Simulation summary

formula  system  functional  remark  result
gaseous WF5(OtBu)⁻  doublet, anion of: (tert-butoxo)pentafluorotungsten  ωB97X-D3(BJ)  -  shortest W-F distance (center to ligand) 1.882 Å; longest W-F distance (center to ligand) 1.952 Å; W-O distance 1.855 Å; smallest F-W-F angle 87 degrees; largest F-W-F angle 178 degrees; smallest F-W-O angle 88 degrees
gaseous WF5(SH)⁺  doublet, cation of: pentafluoro(sulfanyl)tungsten  ωB97X-D3(BJ)  -  shortest W-F distance (center to ligand) 1.791 Å; longest W-F distance (center to ligand) 1.815 Å; W-S distance 2.629 Å; smallest F-W-F angle 89 degrees; largest F-W-F angle 164 degrees; smallest F-W-S angle 80 degrees
gaseous WF5(OSiMe3)⁺  doublet, cation of: pentafluoro(trimethylsiloxo)tungsten  ωB97X-D3(BJ)  -  shortest W-F distance (center to ligand) 1.816 Å; longest W-F distance (center to ligand) 1.857 Å; W-O distance 1.905 Å; smallest F-W-F angle 88 degrees; largest F-W-F angle 177 degrees; smallest F-W-O angle 87 degrees
gaseous WF5(NEt2)  name: (diethylamido)pentafluorotungsten  ωB97X-D3(BJ)  -  shortest W-F distance (center to ligand) 1.857 Å; longest W-F distance (center to ligand) 1.882 Å; W-N distance 1.906 Å; smallest F-W-F angle 88 degrees; largest F-W-F angle 178 degrees; smallest F-W-N angle 91 degrees
gaseous WF5(NEt2)⁻  doublet, anion of: (diethylamido)pentafluorotungsten  ωB97X-D3(BJ)  -  shortest W-F distance (center to ligand) 1.914 Å; longest W-F distance (center to ligand) 1.961 Å; W-N distance 1.956 Å; smallest F-W-F angle 88 degrees; largest F-W-F angle 177 degrees; smallest F-W-N angle 91 degrees
gaseous WF6(NCMe)  NCMe: acetonitrile  PBE0-D3(BJ)  -  shortest W-F distance (centre to ligand) 1.822 Å; longest W-F distance (centre to ligand) 1.834 Å; W-N distance (centre to ligand) 4.154 Å; intrinsic atomic orbital charge on the central W 2.49 e; Bader charge on the central W 3.57 e
gaseous WF5(OEt)⁺  doublet, cation of: ethoxopentafluorotungsten  ωB97X-D3(BJ)  the ion is at best metastable  shortest W-F distance (center to ligand) 1.790 Å; longest W-F distance (center to ligand) 1.828 Å; W-O distance 2.094 Å; smallest F-W-F angle 89 degrees; largest F-W-F angle 170 degrees; smallest F-W-O angle 81 degrees
gaseous WF3Cl⁻  doublet, anion of: chlorotrifluorotungsten  ωB97X-D3(BJ)  -  shortest W-F distance (center to ligand) 1.864 Å; longest W-F distance (center to ligand) 1.934 Å; W-Cl distance 2.372 Å; smallest Cl-W-F angle 91 degrees; largest Cl-W-F angle 180 degrees; smallest F-W-F angle 89 degrees